First-principles data

Calculations on the Fe_Ge defect in GeAs2Te4 [R-3m] (25% Fe) with mBJ yield a total spin moment per cell of 4 μB and a highest spin moment of any atom of 3.215 μB.
With optPBE-vdW, we obtain for the (100) surface of BaSr3Pd [I4mm] (12.1 Å film) (remark: doubtful: it includes the strain energy of another functional's geometry) a surface energy γ of 0.42 J m⁻².
With GGA-PBEsol, we obtain for Hf substituting for Ti in Ti6Pt7Al16 [Fm-3m] (1 in 6) an average DOS within approximately ±0.4 eV of the Fermi level of 0.323 states/eV per atom.
Calculations on a sheet of V2Hf3S10 [C2/m] (2 layers) with r²SCAN yield a net magnetic moment μ of 0.13 μ_B/atom.